Computed values

When a C atom (bonded to O and Cr; one of 5 alike) of intact adsorbed Cr(CO)6 on bare Si(100) p(2×2) surface with tilted dimers (at a coverage of 0.85/nm²) is calculated with PBEsol ΔSCF on r2SCAN+rVV10 geometries (remark: not checked against measurements; less sure, as electrons probably drifted into a level that the hole pulls down), the C 1s binding energy shift relative to C bonded to O and Cr in gas-phase Cr(CO)<sub>6</sub> is -1.66 eV.
When MoCl5 adsorbed on a full inhibitor layer of (3-aminopropyl)triethoxysilane (bound by APTES + H* → SiC7H18NO2* + C2H6O; 1.4 per nm²), less one molecule per cell, on amorphous SiO<sub>2</sub> with 4.1 OH/nm² (at a gas pressure of 10 Pa, in a 1.45 nm² simulation cell) is calculated with transition-state theory on rev-vdW-DF2//r2SCAN+rVV10 (remark: not checked against measurements; one patch of a glass that a learned potential made; the slab has a lower form; with estimated vibrations), the log10 of the equilibrium fractional coverage by the intact molecule at 400 °C, ignoring reactions is -4.4.
We ran HSE06 on r2SCAN geometries on an In atom (neighbours O at 2.01, 2.14, 2.19 and 2.25 Å; H at 1.83 Å; nearest metal In at 3.22 Å; 1.83 Å from the defect) at an O vacancy holding one H (charge +1; as H on metal; the missing O was bonded to 3 In and 1 Zn; nearest metals In at 2.0 Å, Zn at 2.5 Å, In at 2.6 Å, In at 2.8 Å and In at 3.0 Å) in amorphous In-Zn mixed oxide with a molar In-to-Zn ratio of 5:1 (remark: such values missed their lab check, which had only other elements; a learned potential made the glass; the sign means little, as η is near 1) and found that its QCC C_Q for In-115 is 201 MHz and its EFG asymmetry parameter η is 0.95.
When gaseous ZrCl3(OiPr) (name: trichloro(isopropoxo)zirconium) is calculated with ωB97M-V//ωB97X-D3(BJ), the O(2p) character of the hole left by vertical ionisation is 46 %, the Cl(3p) character of the hole left by vertical ionisation is 19 %, the C(2p) character of the hole left by vertical ionisation is 16 %, the H(1s) character of the hole left by vertical ionisation is 14 % and the root-mean-square (RMS) radius of the orbital from which the electron is removed in vertical ionization is 2.1 Å.